{"formula": "film of cubic ZnS(100) on GdScO3(100), lattice match 2", "xc": "r2SCAN+rVV10 with HSE06 band edges", "remark": "4f levels left out", "VBO (ZnS − GdScO3) [eV]": 1.80, "CBO (ZnS − GdScO3) [eV]": -1.08}
{"formula": "P21/c SrBiO3(10-1) on P213 FeSi(110)", "xc": "r2SCAN+rVV10 with HSE06 band edges", "VBO (SrBiO3 − FeSi) [eV]": -0.443, "CBO (SrBiO3 − FeSi) [eV]": -0.809}
{"formula": "Cc Cu2SnS3(010) on Fd-3m Si(110)", "xc": "r2SCAN+rVV10 with HSE06 band edges", "VBO (Cu2SnS3 − Si) [eV]": 0.114, "CBO (Cu2SnS3 − Si) [eV]": -0.399}
{"formula": "film of ZrS2(0001) on Cu2CdSiTe4(001)", "xc": "r2SCAN+rVV10 with HSE06 band edges", "VBO (ZrS2 − Cu2CdSiTe4) [eV]": -1.03, "CBO (ZrS2 − Cu2CdSiTe4) [eV]": -0.503}
{"formula": "film of RbHoO2(10-11) on Si3Ge(210) [diamond structure (310)]", "xc": "r2SCAN+rVV10 with HSE06 band edges", "remark": "4f levels left out", "VBO (RbHoO2 − Si3Ge) [eV]": -3.53, "CBO (RbHoO2 − Si3Ge) [eV]": 0.707}
{"formula": "film of SrZn2P2(10-11) on SnO2(100)", "xc": "r2SCAN+rVV10 with HSE06 band edges", "VBO (SrZn2P2 − SnO2) [eV]": 3.52, "CBO (SrZn2P2 − SnO2) [eV]": 2.12}
{"formula": "film of TiPtGe(110) on CuGaS2(110)", "xc": "r2SCAN+rVV10 with HSE06 band edges", "VBO (TiPtGe − CuGaS2) [eV]": 0.480, "CBO (TiPtGe − CuGaS2) [eV]": -0.199}
{"formula": "film of SnS2(0001) on SnO2(100)", "xc": "r2SCAN+rVV10 with HSE06 band edges", "VBO (SnS2 − SnO2) [eV]": 1.53, "CBO (SnS2 − SnO2) [eV]": 0.960}